Formula & Symmetry & Method & Remark & Magnetic moment [μB/atom] \\
\hline
CaCu2O4 & Pbcm & r²SCAN+U & - & 0.0 \\
chalcopyrite copper indium sulfide & I-42d, tetragonal & hybrid DFT (HSE06) & - & 0.0 \\
Cu$_{2}$MgO$_{4}$ & I4$_{1}$/amd, tetragonal & r²SCAN+U & - & 0.0 \\
Sc$_{2}$Ti$_{3}$Sn$_{3}$ & P6$_{3}$/mcm, hexagonal & DFT (r2SCAN) & - & 0.0 \\
Sc$_{4}$SeS$_{3}$ & Pm-3m, cubic & DFT (r2SCAN) & - & 0.0 \\
Ta$_{2}$Zn$_{3}$Al$_{14}$Si & R-3m, rhombohedral & DFT (r2SCAN) & - & 0.0 \\
RuSiSe & Pmn2$_{1}$, orthorhombic & DFT (r2SCAN) & - & 0.0 \\
RaZrS$_{3}$ & P6$_{3}$/mmc, hexagonal & r²SCAN+rVV10 & - & 0.0 \\
Sr21Nd6O26 & I4/mmm & DFT (r2SCAN) & 4f moments left out & 0.0 \\
TiNb$_{4}$MoSn$_{2}$ & P-4m2, tetragonal & DFT (r2SCAN) & - & 0.0 \\
TiNb4WSn2 & P-4m2 & DFT (r2SCAN) & - & 0.0 \\
D023 MgAg$_{3}$ & I4/mmm, tetragonal & DFT (r2SCAN) & - & 0.0 \\
nickel sesquioxide & R-3c, rhombohedral & r²SCAN+U & - & 0.4 \\
AgIr$_{2}$Te$_{4}$ & P-3m1, trigonal & r²SCAN+rVV10 & - & 0.0 \\
TlMg$_{2}$SbO$_{6}$ & P-1, triclinic & r²SCAN+rVV10 & - & 0.0 \\
Mg$_{4}$B$_{2}$O$_{3}$ & P-3m1, trigonal & DFT (r2SCAN) & - & 0.0 \\
ZnIn$_{2}$SnN$_{4}$ & Cmc2$_{1}$, orthorhombic & DFT (r2SCAN) & - & 0.0 \\
Be$_{3}$Si$_{6}$H$_{8}$F$_{6}$ & C2, monoclinic & DFT (r2SCAN) & - & 0.0 \\
In$_{2}$Te & P-3m1, trigonal & r²SCAN+rVV10 & - & 0.0 \\
Nb2Zn3Al3 & Pmmm & DFT (PBEsol) & - & 0.0 \\
hafnium germanate & I4$_{1}$/a, tetragonal & DFT (r2SCAN) & - & 0.0 \\
NaTlS & Pnma, orthorhombic & DFT (PBEsol) & - & 0.0 \\
V$_{3}$B$_{8}$ & C2/m, monoclinic & DFT (PBEsol) & - & 0.0 \\
CuPN2 & I-42d & DFT (r2SCAN) & - & 0.0 \\